Calculated properties

At the HSE06 hybrid DFT level, Zn-site Cd (Cd_Zn) in Ba2PtCuZn6 (space group R-3m) (site fraction 1/18) shows a substitution energy of 0.09 eV.
At the r2SCAN meta-GGA level, S-site As (As_S) (next to 1 Th) in Cs2BaThS4 (space group P2/m) (with 6.25% arsenic) shows a net spin moment of the cell of 1 μB and a largest spin moment on one atom of 0.596 μB.
According to DFT (PBEsol), Si-site Pb (Pb_Si) (site 1 of 2) in two-layer pseudowollastonite (CaSiO3) (space group C2/c) (site fraction 1/6) has a computed widest gap near the Fermi level of 2.415 eV and a computed gap between filled and empty levels of 2.415 eV.
According to PET-OMat-S (machine-learned potential), the (101) surface of BaZnSe2 (space group P42/m) (12.8 Å film) has a surface energy of 0.25 J/m².
At the PET-OMat-S (machine-learned potential) level, S-site P (P_S) in NaHS (space group R3m) (site fraction 1/12) shows a substitution energy of 2.51 eV.
At the DFT (PBEsol) level, Si substituting for C (site 1 of 2) in Hf4NbC2N3 (space group Cm) (1 in 6) (remark: doubtful: two programs disagree under PBEsol) shows a substitution energy of 3.90 eV.
According to r2SCAN meta-GGA, Te-site I (I_Te) in ordered Hf0.75Ti0.25Se1.5Te0.5 (space group P2/m) (site fraction 1/4) has a density of states within about 0.4 eV of the Fermi level of 0.344 states/eV per atom.
According to r2SCAN meta-GGA, a neutral Pd vacancy defect (v_Pd) in Fe3PtPd2 (space group Pmmm) (pure-element reservoirs, 36-atom supercell) has a formation energy of 2.10 eV.